Computed values

| Crystal | Space group | System | Theory | Gold quadrupole splitting Δ [mm/s] |
|---|---|---|---|---|
| Nb₆PtAu | Pm3̄ | 197Au nuclear gamma resonance (NGR) spectrum | DFT (r2SCAN) | 0.00 |
| Ni₄AuSe₈ | F4̄3m | 197Au nuclear gamma resonance (NGR) spectrum | DFT (r2SCAN) | 0.00 |